First-principles data

hexagonal HfMoP (P-62m), (10-10) slab, 17.8 Å film
functional: GGA-PBEsol
workfunction: 3.98 eV